First-principles data

RhSi [Pnma], interstitial P, P takes a site of Si and pushes that atom out, under 1 bar of P2, if no compound forms by r2SCAN+rVV10 on rescaled r2SCAN geometries (remark: not checked against measurements; the lowest interstitial has a host atom off its site, which may take a high barrier to reach; in the undisturbed crystal it would dissolve less, bind to vacancies more strongly and perhaps move faster) => log10 of the equilibrium concentration of dissolved P in atoms per host atom at 100 °C -23.9, log10 of the equilibrium concentration of dissolved P in atoms per host atom at 400 °C -15.2, log10 of the equilibrium concentration of dissolved P in atoms per host atom at 800 °C -11.1